Computed values

Ba₃Ta₄TcO₁₅ (space group P4/mbm) by HSE06 => calculated smallest valence-to-conduction band separation at the same k-point 2.08 eV, ρ 7.78 g/cm3, formation energy with respect to competing phases 26 meV/atom
Sr3SnO4 (space group Cmc21) by r²SCAN => calculated smallest valence-to-conduction band separation at the same k-point 2.73 eV
NaCu₃Mg₂Ru₂O₁₂ (space group Pn3̄) by r2SCANh => calculated smallest valence-to-conduction band separation at the same k-point 1.09 eV, ρ 5.49 g/cm3, formation energy with respect to competing phases 6 meV/atom
Zr₃B₂P₈O₂₄F₁₀ (space group P1̄) by HSE06 => calculated smallest valence-to-conduction band separation at the same k-point 6.77 eV
Y10O10Te3SCl2 (space group R3m) by HSE06 => calculated smallest valence-to-conduction band separation at the same k-point 1.57 eV, calculated band gap including spin-orbit coupling 1.20 eV
Pd₃As₂S₆ (space group R3) by HSE06 => calculated smallest valence-to-conduction band separation at the same k-point 1.93 eV
B₄CN₄ (space group R3̄c) by HSE06 => calculated smallest valence-to-conduction band separation at the same k-point 4.12 eV
CuZr₂N₃ (space group P6₃/mmc) by HSE06 => calculated smallest valence-to-conduction band separation at the same k-point 2.68 eV
Ag₂SiO₃ (space group P2₁2₁2₁) by HSE06 => calculated smallest valence-to-conduction band separation at the same k-point 2.02 eV
CoAlCr2N4 (space group R-3m) by HSE06 => calculated smallest valence-to-conduction band separation at the same k-point 2.29 eV
SiI₃ (space group R3̄) by HSE06 => calculated smallest valence-to-conduction band separation at the same k-point 3.92 eV
Na₉In₆VS₁₆ (space group P2) by HSE06 => calculated smallest valence-to-conduction band separation at the same k-point 2.41 eV, ρ 2.94 g/cm3
RaBiO₃ (space group I4/m) by HSE06 => calculated smallest valence-to-conduction band separation at the same k-point 1.73 eV
La₂NbO₄ (space group P4/n) by r²SCAN => calculated smallest valence-to-conduction band separation at the same k-point 0.96 eV
BaZn4O5 (space group Pmn21) by r²SCAN => calculated smallest valence-to-conduction band separation at the same k-point 1.93 eV
GaCl₃ (space group R3̄c) by HSE06 => calculated smallest valence-to-conduction band separation at the same k-point 3.00 eV, calculated band gap including spin-orbit coupling 2.99 eV